Calculated properties

formula & symmetry & case & theory & result \\
\hline
NaIrF$_{6}$ & R-3m & - & SevenNet-0 (machine-learned potential) & minimum optical phonon frequency ω$_{min}$ at the Γ point (imaginary modes negative) -82.60 cm^-1 \\
Pb2Cd2S3Te & Pm & +1.5% uniaxial strain along [010] & DFT-PBEsol & minimum optical phonon frequency ω$_{min}$ at the Γ point (imaginary modes negative) 21.93 cm^-1; direction-averaged optical dielectric constant 9.299; long-wavelength index of refraction (isotropic average) 3.049 \\
Ga4Te3Se & P3m1 & at 6 GPa & PET-OMat-S+D3(BJ) (machine-learned potential) & minimum optical phonon frequency ω$_{min}$ at the Γ point (imaginary modes negative) 31.59 cm^-1 \\
BaSrBiTaO$_{6}$ & Cm & - & DFT-HSE06 & minimum optical phonon frequency ω$_{min}$ at the Γ point (imaginary modes negative) -25.18 cm^-1 \\
Ti$_{2}$Sn & I4/mmm & sheared by +1.2% between the [001] and [100] axes & DFT-PBEsol & minimum optical phonon frequency ω$_{min}$ at the Γ point (imaginary modes negative) 193.8 cm^-1 \\
Hg4S2SeTe & R3m & - & PET-MAD-S 1.6 (machine-learned potential) & minimum optical phonon frequency ω$_{min}$ at the Γ point (imaginary modes negative) 17.36 cm^-1 \\
YAgSe$_{2}$ & P-3m1 & - & DFT-PBEsol & minimum optical phonon frequency ω$_{min}$ at the Γ point (imaginary modes negative) 51.81 cm^-1 \\
K$_{2}$ZnSnSeTe$_{3}$ & Cm & - & DFT-PBEsol & minimum optical phonon frequency ω$_{min}$ at the Γ point (imaginary modes negative) 45.09 cm^-1 \\